{"formula": "the transition state of the gas-phase protolysis MoO2Br2 + HN(CH3)2 → MoO2(N(CH3)2)Br + HBr", "case": "singlet path", "xc": "ωB97X-D3(BJ)", "Mo-Br distance (breaking bond) [Å]": 3.55, "Mo-Br Mayer bond order (breaking bond)": 0.16, "H-N distance (breaking bond) [Å]": 1.38, "H-N Mayer bond order (breaking bond)": 0.27, "Mo-N distance (forming bond) [Å]": 1.99, "Mo-N Mayer bond order (forming bond)": 0.79}